C5H10N2O6 (P21) | r²SCAN+SOC | r2SCAN+SOC band gap 5.39 eV
Pb2CdO2Cl2 (C2/m) | r²SCAN+SOC | r2SCAN+SOC band gap 2.62 eV
Li3SbO3 (#217) | r²SCAN+SOC | r2SCAN+SOC band gap 3.19 eV
PaRb3O4 (#65) | r²SCAN+SOC | r2SCAN+SOC band gap 2.80 eV
GeRuS (Pmn21) | r²SCAN+SOC | r2SCAN+SOC band gap 0.70 eV
Ga2TeSeS (#9) | r²SCAN+SOC | r2SCAN+SOC band gap 0.92 eV
Na2Nb2SeS3 (P3m1) | r²SCAN+SOC | r2SCAN+SOC band gap 0.75 eV
HgRbBrF2 (#11) | r²SCAN+SOC | r2SCAN+SOC band gap 2.70 eV